Within PET-OMat-S (machine-learned potential), tetragonal GaAlN2 in I-42d is found to have a lowest optical phonon at the zone centre (negative if imaginary) of 211.6 cm⁻¹, a mean lattice thermal conductivity at 300 K of 81.42 W/(m K), a lattice thermal conductivity across the c axis at 300 K of 80.17 W/(m K), a lattice thermal conductivity along the c axis at 300 K of 83.91 W/(m K) and a mean lattice thermal conductivity at 300 K with a single isotope of each element of 85.42 W/(m K).
monoclinic Si3CO8 in C2 was studied in SevenNet-0 (machine-learned potential), where its lowest optical phonon at the zone centre (negative if imaginary) equals 47.51 cm⁻¹.
B19′ NiTi (+1% uniaxial strain parallel to [100]) was studied in DFT (PBEsol), where its lowest optical phonon at the zone centre (negative if imaginary) equals 153.8 cm⁻¹.
Within PBEsol+D3, tetragonal Ba2MgTe2F2 in P-4m2 is found to have a lowest optical phonon at the zone centre (negative if imaginary) of 57.49 cm⁻¹.